{"compound": "Tl4I3F", "space_group": "Immm", "method": "r2SCAN+rVV10", "field gradient Vzz (Tl) [×10²¹ V/m²]": -2.75, "field gradient's asymmetry (Tl)": 0.91, "field gradient Vzz (F) [×10²¹ V/m²]": -4.10, "field gradient's asymmetry (F)": 0.01}